Simulation summary

| crystal | functional | breaking N-H bond distance at the TS [Å] | rigid-slab imaginary frequency at the first-order saddle point, given as a positive number [cm^-1] | net QTAIM charge on the adsorbate in the transition state [e] | ΔE_ZPE‡ for the forward reaction [eV] |
|---|---|---|---|---|---|
| the reaction CH2NH2* → CH2NH* + H* on Mo(321) | rev-vdW-DF2 | 1.34 | 1272 | -0.73 | -0.23 |